* amorphous Ga-Zn-O with Ga:Zn = 2:1, Ga atom (neighbours O at 1.88, 1.93, 1.96 and 2.00 Å; H at 1.72 and 1.91 Å; nearest metal Zn at 2.97 Å; 1.7 Å from the defect) at an O vacancy holding two H (charge 0; as two H on metals; the missing O was bonded to 2 Ga and 1 Zn; nearest metals Ga at 1.7 Å, Zn at 1.8 Å, Ga at 2.1 Å, Ga at 3.0 Å and Ga at 3.3 Å): LAK on r2SCAN geometries (remark: such values missed their lab check; a learned potential made the glass) C_Q(⁷¹Ga) -7.2 MHz, EFG asymmetry parameter η 0.45